At the r²SCAN molecular dynamics level, a recoiling Al atom in cubic AlAs in F4̄3m (PKA bonded to 4 As, 144-atom supercell, T = 0 K, recoil about 3° off [111] and 3° from the direction to a bonded neighbor, impact parameter 0.1 Å with the As atom 2.5 Å ahead, single trajectory at a PKA energy of 24.8 eV) shows a distance of the struck atom from its site (at 37.09 fs) of 0.58 Å, a distance of the struck atom from its site (at 54.31 fs) of 1.54 Å, a distance of the struck atom from its site (at 81.99 fs) of 2.92 Å, a distance of the struck atom from its site (at 122.46 fs) of 3.73 Å, a distance of the struck atom from its site (at 180.34 fs) of 4.62 Å and a distance of the struck atom from its site (at 272.87 fs) of 4.62 Å.
According to r²SCAN molecular dynamics, a recoiling C atom in hexagonal SiC in P6₃mc (4H phase, one MD run in a 192-atom cell at 0 K, primary knock-on atom at one of the nonequivalent lattice sites with 4 silicon neighbours, launched with 97.2 eV roughly 3° from [0001] and 68° from head-on with a bonded atom, its line of flight missing the silicon atom 3.1 Å ahead by 0.2 Å) has a distance of the struck atom from its site (at 2.28 fs) of 0.89 Å, a distance of the struck atom from its site (at 3.15 fs) of 1.23 Å, a distance of the struck atom from its site (at 4.93 fs) of 1.88 Å, a distance of the struck atom from its site (at 7.28 fs) of 2.43 Å, a distance of the struck atom from its site (at 10.55 fs) of 2.30 Å and a distance of the struck atom from its site (at 16.06 fs) of 2.12 Å.